DFT results

Crystal; Symmetry; Case; Theory; Remark; ¹⁷⁷Hf isotropic hyperfine parameter a_iso [MHz]; ¹⁷⁷Hf dipolar HFC A_dip (A∥ = A_iso + 2A_dip) [MHz]
polar orthorhombic hafnium oxide; No. 29; defect pair of a substitutional Sr impurity at the Hf site and a substitutional N impurity at the O site (SrHf–NO), charge 0, spin 1/2, on the O site with 3 Hf at a mean 2.10 Å, about C1 symmetry, nucleus: Hf with 6 O at 1.99 to 2.25 Å and 1 N at 2.16 Å, 2.16 Å from the atom with the most spin; DD-PBE0 on HSE06 geometries; "the electron may be partly the host's own; the isotropic part lacks core polarization"; -14.3; -0.45